Simulation summary

Formula	Space group	Functional	Remark	Energy of mixing from CaNb2Ir2 and CaNb2Pt2 in the I4/mmm structure [meV/atom]
CaNb2IrPt	Fmm2	BEEF-vdW	doubtful: the cell and its end members may not have kept one structure	18.63